First-principles data

compound & space group & theory & average volume per atom [Å³/atom] \\
\hline
Y₂Zn₂Se & R3̄m & r2SCAN & 22.1 \\